First-principles data

With r2SCAN+D3(BJ), we obtain for a freestanding sheet of NbWS3Se in P21/m (2 layers) a cleavage energy of 0.48 J/m².
With DFT (r2SCAN), we obtain for substitutional Cd on the Au site (Cd_Au) in Mg6AuZn in C2/m (1 in 4) an a-axis length of 6.592 Å, a b lattice parameter of 6.567 Å, a unit-cell parameter c of 8.114 Å, an average distance from the dopant site to its 8 nearest neighbors of 2.915 Å and a per-atom volume change ΔV/V_0 of 1.411 %.
With rev-vdW-DF2, we obtain for VS2 in Cmce a net spin moment of 0.24 μB per atom.
With hybrid DFT (HSE06), we obtain for a neutral In-on-Ga antisite defect (In_Ga) in NaIn2GaF6 in Fm-3m (40-atom cell, from the pure elements) (remark: doubtful: it includes the strain energy of another functional's geometry) an E_form of 1.05 eV.
Calculations on substitutional Ir on the Hg site (Ir_Hg) in HgO in P3221 (1 in 12) with r2SCAN+rVV10 (remark: doubtful) yield an a-axis length of 3.606 Å, a unit-cell parameter c of 8.716 Å, an average distance from the dopant site to its 2 nearest neighbors of 1.954 Å and a per-atom volume change ΔV/V_0 of -0.526 %.
Calculations on the (110) surface of Sr4ZnIn3 in P4/mmm (11.1 Å film) with hybrid DFT (HSE06) yield an E_vac − E_F of 2.78 eV.
Calculations on a (110)-oriented surface of Hf4CN3 in P4/mmm (6.8 Å film) with HSE12s (remark: doubtful) yield an E_vac − E_F of 2.25 eV.
Calculations on a (10-10)-oriented surface of Mg3TiRh4 in R-3m (3.8 Å film) with DFT (r2SCAN) (remark: doubtful) yield a density of states within about 0.2 eV of the Fermi energy of 0.622 states/eV per atom.
With hybrid DFT (HSE06), we obtain for substitutional Ni on the Ge site (Ni_Ge) in beta-Ge3N4 in P63/m (16.7% Ni) (remark: doubtful: the moment doesn't fit the electron count, so bands are partly filled on this k-mesh) a theoretical E_LUMO − E_HOMO of 0.000 eV, a net magnetic moment of the simulation cell (spin only) of 2.5 μB and a maximum atom-resolved spin moment of 1.693 μB.
Calculations on a (001)-oriented surface of cristobalite-type GeO2 in P41212 (9.0 Å film) with DFT (PBEsol) yield an IP of 8.07 eV.
With PET-MAD-S 1.6 (machine-learned potential), we obtain for Y2TeSe in P63/mmc a heat of formation of -1.82 eV atom⁻¹.
Calculations on Ti5In4 in I4/mmm with DFT (PBEsol) yield a theoretical energy band gap of 0.00 eV.
With DFT (PBEsol), we obtain for the (100) surface of Mn2GaGe in I4mm (6.8 Å film) (remark: doubtful) an E_vac − E_F of 3.98 eV.
With r2SCAN+D3(BJ), we obtain for substitutional Bi on the As site (Bi_As) in InAsS3 in Pnma (1 in 8) a ΔE_sub of -1.03 eV.
Calculations on a (10-10)-oriented surface of Mg6PtAg2 in P-3m1 (16.2 Å film) with DFT (r2SCAN) yield a theoretical energy band gap of 0.00 eV.
Calculations on a neutral Li interstitial in BaScIrO6 in P312 (27-atom cell) with DFT (r2SCAN) yield a maximum host-atom displacement of 0.169 Å.
Calculations on a (001)-oriented surface of PbPo in Fm-3m (9.9 Å film) with LAK yield an IP of 4.44 eV.
Calculations on a (11-20)-oriented surface of CoCu2 in P-6m2 (7.4 Å film) with HSEsol yield a theoretical energy band gap of 0.00 eV.
Calculations on Mg4NiB15 in P1 (far pair) with hybrid DFT (HSE06) (remark: doubtful: it includes the strain energy of another functional's geometry) yield an energy change ΔE on forming the pair from isolated defects of -1.347 eV.
With DFT (r2SCAN), we obtain for a (10-10)-oriented surface of MnNiSe2 in P-3m1 (12.6 Å film) a net spin moment of 1.65 μB per atom.
Calculations on a (100)-oriented surface of HfV2P in Cmcm (6.7 Å film) with HISS (remark: doubtful: it includes the strain energy of another functional's geometry) yield a surface energy of 2.78 J/m².
With r2SCAN+D3(BJ), we obtain for a (100)-oriented surface of NbAu in Cmme (3.6 Å film) a surface energy of 2.18 J/m².
Calculations on Ca3MgAg2 in P4/mmm with vdW-DF-cx yield a theoretical energy band gap of 0.00 eV.
With hybrid DFT (HSE06), we obtain for the (11-20) surface of MgCu2Se2 in R-3m (7.8 Å film) a mean NN distance of 2.456 Å, a height difference between the highest and lowest nuclei in the film of 6.484 Å and a smallest interatomic separation of 2.409 Å.